Calculated properties

Compound & Space group & Case & Theory & Remark & Result \\
\hline
spinel GeFe$_2$O$_4$ & - & neutral vacant Ge site, 28 atoms/cell & DFT (PBEsol) & doubtful & average DOS within approximately ±0.4 eV of the Fermi level 0.658 states/eV per atom; total spin moment m$_s$ of the cell 32.78 μ_B \\
CoNi2Si6 & P-3m1 & Al substituting for Si (next to 3 Co, 1 Ni and 6 Si), 1 in 24 & DFT (PBEsol) & - & average DOS within approximately ±0.4 eV of the Fermi level 0.215 states/eV per atom \\
HgTe & F-43m & Al substituting for Hg, 1 in 16 & r2SCAN+D4+SOC & doubtful: it includes the strain energy of another functional's geometry & substitutional energy -0.22 eV \\
Al$_4$As$_3$P & P$\bar{4}$3m, #215 & - & DFT (PBE) & - & hole effective mass (harmonic mean over directions) 0.255 mₑ; shear modulus (VRH average) 41.52 GPa; Young's modulus E in the Hill approximation 104.2 GPa; highest Γ-point phonon frequency of the simulation cell 384.8 cm-1; ΔE$_{mix}$ vs. F$\bar{4}$3m AlAs and F$\bar{4}$3m AlP 5.929 meV/atom; ν$_{VRH}$ 0.255 \\